Calculated properties

Crystal	Symmetry	Case	Theory	Remark	Result
rhombohedral AlLaO₃	-	vacancy–nitrogen defect pair (V_O–N_O), charge +3, C1 symmetry, local vibrational mode: the only one found about its light atoms, mainly a stretch of Al-N	r2SCAN meta-GGA	may lie within the host's longitudinal optical band	mode kinetic energy fraction on Al at 1.86 Å from the defect's N 0.23; proportion of the vibrational mode's kinetic energy localised on the nitrogen of the defect 0.22; squared amplitude of the normalized mass-weighted eigenvector on a nearby O atom (larger value of 2 such atoms) 0.14; normalised kinetic energy distribution (KED) weight of the O atom contributing less to the mode out of 2 nearby 0.14; mode kinetic energy fraction on O at 1.63 Å from the defect's N 0.02; angle between the c axis and the displacement of the defect N atom 53 degrees
zinc-blende CSi	-	hydrogen–carbon defect pair (Hᵢ–C_Si), 3C polytype, charge 0, C3v symmetry, local vibrational mode: the highest of 5, mainly a stretch of C-H	r2SCAN meta-GGA	-	proportion of the vibrational mode's kinetic energy localised on the hydrogen of the defect 0.93; kinetic energy fraction of the mode localized on a C neighbor at 1.10 Å from the defect H 0.07; vibration angle of the defect's H atom from a ⟨111⟩ direction 0 degrees
HfZrO4	Pc	Si on Hf's site next to interstitial O, polar orthorhombic phase, Hf and Zr in alternate (001) planes, charge +2, at a 4-fold site of O, C1 symmetry, local vibrational mode: the highest of 5, mainly a stretch of O-O	r2SCAN meta-GGA	-	fractional contribution to the kinetic energy of the mode from one oxygen atom located 1.46 Å from the defect oxygen 0.55; mode kinetic-energy fraction on the defect's O with the smaller nearest O-O separation 0.41
hexagonal GaN	-	sodium replacing gallium (Na_Ga), charge -2, C3v symmetry, local vibrational mode: the 4th highest of 7, mostly of atoms other than the defect's Na, 2-fold degenerate	r2SCAN meta-GGA	may lie within the host's longitudinal optical band	fraction of the mode's kinetic energy on an N atom 2.19 Å from the defect's Na (largest fraction among 3 such atoms) 0.20; proportion of the vibrational mode's kinetic energy carried by an N neighbour 2.19 Å away from the Na of the defect (2nd greatest share of 3 such neighbours) 0.20; mode kinetic energy fraction on N at 2.20 Å from the defect's Na 0.20; fraction of the mode's kinetic energy on an N atom 2.19 Å from the defect's Na (3rd largest fraction among 3 such atoms) 0.14